Calculated properties

formula & symmetry & system & theory & result \\
\hline
Al$_{11}$Ga & Amm2 & neutral vacancy on the Al sublattice (V$_{Al}$) (site 7 of 8), 36-atom cell & DFT (LDA) & density of states within about 0.4 eV of the Fermi level 0.372 states/eV per atom \\
TaNbMo4P6 & Cm & As substituting for P (site 2 of 3), 1 in 12 & DFT-r2SCAN & density of states within about 0.4 eV of the Fermi level 0.425 states/eV per atom \\
RhIr3O8 & Cmmm & N substituting for O (site 2 of 3), 1 in 16 & DFT-PBEsol & density of states within about 0.4 eV of the Fermi level 0.458 states/eV per atom \\
Zr5CuPb3 & P63/mcm & - & DFT-PBE & density of states within about 0.4 eV of the Fermi level 0.788 states/eV per atom \\
Al$_4$Cu$_3$Ni & Pmmm & - & DFT-PBEsol & density of states within about 0.4 eV of the Fermi level 0.217 states/eV per atom \\
CHf$_2$N & Pm & - & DFT-PBE & density of states within about 0.4 eV of the Fermi level 0.224 states/eV per atom \\
Hf$_3$O$_6$Sr & R3m & - & DFT-PBE & density of states within about 0.4 eV of the Fermi level 0.366 states/eV per atom \\
CCrNW & Pmm2 & vanadium substitutional on Cr, 12.5% V & DFT-PBEsol & density of states within about 0.4 eV of the Fermi level 0.374 states/eV per atom \\
ZrTa2C3 & C2/m & W substituting for Ta (site 2 of 2), 12.5% W & DFT-PBE & density of states within about 0.4 eV of the Fermi level 0.316 states/eV per atom \\
SnPtSe4 & P-3m1 & Bi substituting for Sn, 1 in 4 & optB86b-vdW & density of states within about 0.4 eV of the Fermi level 0.265 states/eV per atom \\
LaLuRh6B4 & P6/mmm & - & DFT-PBE & density of states within about 0.4 eV of the Fermi level 0.381 states/eV per atom \\
NiRuSi & Pm & Al substitutional on Ni (Al$_{Ni}$) (site 4 of 4), 1 in 8 & DFT-PBEsol & density of states within about 0.4 eV of the Fermi level 0.677 states/eV per atom \\
NiRuSi$_4$ & P4/mmm & - & DFT-PBEsol & density of states within about 0.4 eV of the Fermi level 0.325 states/eV per atom \\
Ge$_4$Ni$_7$PdSi$_4$ & Pm & neutral vacancy on the Ge sublattice (V$_{Ge}$) (next to 6 Ni and 2 Si), 32-atom cell & DFT-PBEsol & density of states within about 0.4 eV of the Fermi level 0.314 states/eV per atom \\
MoNbS$_4$ & P-3m1 & As substitutional on S (As$_{S}$) (site 2 of 4), 12.5% As & DFT (LDA) & density of states within about 0.4 eV of the Fermi level 0.370 states/eV per atom \\
HfN$_4$Ti$_3$ & Cmmm & O substitutional on N (O$_{N}$) (next to 1 Hf and 5 Ti), 12.5% O & DFT-r2SCAN & density of states within about 0.4 eV of the Fermi level 0.358 states/eV per atom \\
AlCu & P4/mmm & - & DFT-PBEsol & density of states within about 0.4 eV of the Fermi level 0.301 states/eV per atom \\
AlB$_4$Ta & Pmmm & neutral vacancy on the B sublattice (V$_{B}$) (site 2 of 2), 24-atom cell & DFT-PBEsol & density of states within about 0.4 eV of the Fermi level 0.182 states/eV per atom \\
CrHfN$_4$Zr$_2$ & R3m & Co substitutional on Cr (Co$_{Cr}$), 1 in 4 & DFT (LDA) & density of states within about 0.4 eV of the Fermi level 0.304 states/eV per atom; spin polarisation near the Fermi level -21.59 %; net spin moment of the cell 8.862 μB; largest spin moment on one atom 2.084 μB \\
AuTh & Cmcm & neutral H at an interstitial site (H$_{i}$), under +1.5% of biaxial strain in the (001) plane, 24-atom cell & DFT-PBEsol & density of states within about 0.4 eV of the Fermi level 0.947 states/eV per atom \\
HfTi7Si8 & Pm & Zr substituting for Ti (site 7 of 7), 1 in 14 & DFT-r2SCAN & density of states within about 0.4 eV of the Fermi level 0.361 states/eV per atom \\
NbRh & P4/mmm & - & SCAN & density of states within about 0.4 eV of the Fermi level 0.827 states/eV per atom \\
CGeSi$_2$ & Cm & - & PBE+rVV10L & density of states within about 0.4 eV of the Fermi level 0.136 states/eV per atom \\
Ni$_2$PdSi$_4$Ti & Pm & Al substitutional on Si (Al$_{Si}$) (site 3 of 4), 25% Al & DFT-PBE & density of states within about 0.4 eV of the Fermi level 0.604 states/eV per atom \\